DFT results

Formula & System & Method & Remark & Optical effective mass of the holes [m_e] & Unscreened plasma energy [eV] \\
\hline
Be-substituted AlAs (F-43m, Al-site dopant fraction 6.25%, dopant concentration 1.4×10²¹ cm⁻³) & periodic dopants in the neutral charge state, lattice vectors of the r2SCAN-relaxed undoped host, spin-orbit effects omitted & TASK on r²SCAN geometries & the same calculation in HSE06 missed its lab check & 0.568 & 1.82 \\
InAlP2, P-4m2 phase, with 1.56% of P replaced by C (3.4 × 10^20 cm^-3) & ordered alloy, neutral dopants in a periodic supercell, undoped r2SCAN lattice parameters, without SOC & LAK on r²SCAN geometries & the same calculation in HSE06 missed its lab check & 0.650 & 0.850 \\
InAlP2 (P-4m2) with C on 3.12% of the P sites (6.8×10²⁰ cm⁻³) & ordered alloy, periodic array of neutral dopants, at the undoped r2SCAN lattice, no spin-orbit coupling & TASK on r²SCAN geometries & the same calculation in HSE06 missed its lab check & 0.667 & 1.19 \\
AlAs (F-43m) with Mg on 3.12% of the Al sites (6.8×10²⁰ cm⁻³) & periodic array of neutral dopants, at the undoped r2SCAN lattice, no spin-orbit coupling & HSE06 on r²SCAN geometries & this method missed its lab check & 0.551 & 1.31 \\
Mg-substituted BP (F-43m, B-site dopant fraction 6.25%, dopant concentration 2.7×10²¹ cm⁻³) & periodic dopants in the neutral charge state, lattice vectors of the r2SCAN-relaxed undoped host, spin-orbit effects omitted & TASK on r²SCAN geometries & the same calculation in HSE06 missed its lab check; the band is ill-defined at some k-points; the mass is rough, as the band is strongly mixed & 0.466 & 2.82 \\
heavily doped GaP (F-43m) with 1.56% substitution of P by Ge ([Ge] = 3.9×10²⁰ cm⁻³) & periodic dopants in the neutral charge state, lattice vectors of the r2SCAN-relaxed undoped host, spin-orbit effects omitted & TASK on r²SCAN geometries & the same calculation in HSE06 missed its lab check; the mass is rough, as the band is strongly mixed & 0.487 & 1.05 \\
V-doped 2H-MoS2 (P63/mmc) with 3.12% of Mo sites substituted (5.8×10²⁰ cm⁻³) & ordered uncharged dopants in a bulk layered crystal, r2SCAN+rVV10-optimized lattice of the undoped material, spin-orbit effects ignored & LAK on r²SCAN+rVV10 geometries & the same calculation in HSE06 missed its lab check & 0.857 & 0.963 \\
heavily doped SiGe (F-43m) with 3.12% substitution of Si by Be ([Be] = 7.3×10²⁰ cm⁻³) & ordered alloy, neutral dopants in a periodic supercell, undoped r2SCAN lattice parameters, without SOC & LAK on r²SCAN geometries & the same calculation in HSE06 missed its lab check & 0.370 & 2.33 \\
heavily doped BAs (F-43m) with 1.56% substitution of B by Be ([Be] = 5.7×10²⁰ cm⁻³) & periodic dopants in the neutral charge state, lattice vectors of the r2SCAN-relaxed undoped host, spin-orbit effects omitted & LAK on r²SCAN geometries & the same calculation in HSE06 missed its lab check & 0.347 & 1.51 \\